Simulation summary

Calculations on one Ru atom on free-standing monolayer 1T-HfSe2 with one Se vacancy in the upper face with r2SCAN+rVV10 (remark: not checked against measurements; may not be converged; a trap on the path costs more to leave; assumes that the spin changes freely) yield a permeation barrier through the sheet from the upper side, relative to the adsorption site where the atom lands of 0.81 eV and an Eb(bottom→top) through the sheet, referenced to the landing site of 1.18 eV.
Calculations on the reaction O-H* + AlHMe2 → O-AlMe2* + H2 (first ligand exchange) on α-cristobalite SiO₂(101) surface with 4.9 single silanol groups/nm² (1.63 nm² surface cell) with r2SCAN+rVV10 (remark: not checked against measurements) yield an adsorption energy E_ads of the reactant (negative = exothermic) of -1.36 eV, an energy of the separated products relative to the separated reactants of -2.20 eV, an E(separated products) − E(separated reactants) at the best site found of -2.54 eV, an energy change on going from infinitely separated reactants to surface-bound products, before any desorb of -2.25 eV and a volatile by-product desorption energy of 0.04 eV.
Calculations on the prismatic stacking fault on (11-20) in SiC in P63mc (with a shift of 1/2[1-101], repeated every 31 Å) with HSE06 on r2SCAN geometries (remark: not checked against measurements) yield a calculated narrowing of the energy gap Eg of 0.080 eV, a ΔE_VBM (E_VBM minus that of the perfect crystal) of 0.073 eV, a CBM shift relative to the perfect crystal of -0.007 eV and a calculated band gap of the perfect crystal of 3.160 eV.
With RPBE-D3//r2SCAN+rVV10, we obtain for AlEt3 adsorbed on fluorinated wurtzite ZnO(10-10), with 11.9 F per nm² (coverage 0.75 per nm², intact) (remark: not checked against measurements; counts from the monomer, though the vapour can be largely dimers; the surface is metastable, as it has a lower form; a bond of the surface opens) an electronic adsorption energy ΔE_ads, exothermic negative of -1.65 eV.
With RPBE ΔSCF on r2SCAN+rVV10 geometries, we obtain for an F atom (bonded to W, and to Ti of the surface; F-W 2.12 Å, F-surface Ti 2.05 Å; one of 2 alike) of intact adsorbed WF6 on bare (001) surface of C54-TiSi₂ (0.64 nm⁻² coverage) (remark: its lab check passed, but had no case like this; the thin slab distorts; the surface is metastable, as it has a lower form; at best metastable, as a reacted form is lower) a F 1s BE (vs. EF, one-point calibration to experiment) of 683.98 eV.
Calculations on gaseous GaOI⁺ (doublet, cation of: iodooxogallium) with ωB97X-D3(BJ) yield a harmonic vibrational frequency of mode 1 of 4 (ascending order) of 120 1/cm, a harmonic vibrational frequency of mode 2 of 4 (ascending order) of 125 1/cm, a harmonic vibrational frequency of mode 3 of 4 (ascending order) of 300 1/cm and a harmonic vibrational frequency of mode 4 of 4 (ascending order) of 765 1/cm.
With harmonic transition-state theory on rev-vdW-DF2, we obtain for adsorbed NH₃ + adsorbed I → adsorbed NH₂ + adsorbed HI on Al-terminated Al₃Ta(110) (remark: this method missed its lab check on barriers; a lower minimum lies just before the saddle) a log10(kf/s⁻¹) at 200 °C, per site at unit coverages of -1.5, a log10(kf/s⁻¹) at 300 °C, per site at unit coverages of 0.8 and a log10(kf/s⁻¹) at 400 °C, per site at unit coverages of 2.4.
With ωB97M-V/SMD//B3LYP-D4, we obtain for Sc–O bond cleavage in Sc(OH)₂(H₂O)-OSc(OH)₂(H₂O) (a cluster model of Sc₂O₃) by HF together with H₃O⁺ in aqueous solution (microsolvated by 3 additional waters, etchant at 1 mol L⁻¹ with its components already associated, alternative to the lowest-energy path found, new group first adds to the metal) (remark: this method missed its lab check; the metal has fewer neighbors than in many solids, so may react far more easily than its film; the metal may hold too few waters; ωB97M-V's barriers on metals are below measured ones; forms with a further bridge, which can be much lower, were left out) a ΔG‡(25 °C, largest rise from reactants or any earlier minimum) of 61.1 kJ mol⁻¹.
Calculations on the decomposition of surface-bound IrO(CH₂CHCH₂) to surface-bound Ir(CH₂CHCH₂) and oxygen adatom on Ir(211) with rev-vdW-DF2 (remark: this method missed its lab check; the barrier may be too low, as DFT didn't follow the whole path) yield a reaction barrier measured from the adsorbed reactant of 0.43 eV.
Calculations on NbSi₂(s) formation via NbI₅(g) + 13/4 SiH₃N(CH₃)₂(g) → NbSi₂(s) + 5/4 SiI₄(g) + 13/4 CH₃NCH₂(g) + 13/2 H₂(g) with optB88-vdW//rev-vdW-DF2 (remark: this method missed its lab check, putting depositions too far uphill) yield an electronic energy of reaction of 3.36 eV, a reaction Gibbs energy at 200 °C with all gaseous species at partial pressures of 1 bar of -1.23 eV, a reaction Gibbs energy at 300 °C with all gaseous species at partial pressures of 1 bar of -2.02 eV and a reaction Gibbs energy at 400 °C with all gaseous species at partial pressures of 1 bar of -2.83 eV.
Calculations on polar orthorhombic (Pca21) HfO2 with Al on 12.5% of the cation sites and compensating vacancies on 3.12% of the O sites, with the dopants clustered on neighbouring sites (stress-free, Hf28Al4O62 cell, uniform polarization reversal with the polar and spacer layers swapping roles) with HSE06 on r2SCAN+rVV10 geometries (remark: not checked against measurements) yield an energy barrier for polarization reversal of 59.7 meV per formula unit.
With B2GP-PLYP-D3(BJ)//ωB97X-D3(BJ), we obtain for the electron-attachment-induced fragmentation of vapor-phase SiHClI into SiHI⁻ and neutral Cl (remark: not checked against measurements) an Eth (thermochemical, 0 K) of 1.89 eV.
Calculations on gaseous RuH(OOSi(OSiH3)3)(C2H5)Cp(CO) with ωB97X-D3(BJ) (remark: a species has a lower, rearranged form) yield an electric dipole magnitude of 5.85 D.
With r2SCAN-D4//ωB97X-D3(BJ), we obtain for the gas-phase dissociation Co(CO)2(NO)(NCMe) → Co(CO)2(NO) + MeCN (NCMe: acetonitrile) (remark: not checked against measurements) a dissociation energy at 0 K of 1.17 eV.
With r²SCAN, we obtain for interstitial H in amorphous In-Ga-Zn oxide (In:Ga:Zn = 10:1:1) (charge +1, as a hydroxyl whose O is bonded to In at 2.18 Å, In at 2.19 Å, with the next O 1.83 Å from H) (remark: a learned potential made the glass; this method's wavenumbers just missed their lab check) a calculated harmonic O-H stretch frequency of 3391 1/cm, an O-H bond length of 0.982 Å and a Bader charge of H of 0.60 e.
With DD-PBE0 on r2SCAN+rVV10 geometries, we obtain for rutile TiO2 with 2 Al for Ti and 1 O vacancy in 8 formula units (lowest arrangement found, (110) film clamped to the lattice of SnO2, space group P1) (remark: not checked against measurements) a calculated E_gap of 4.0 eV.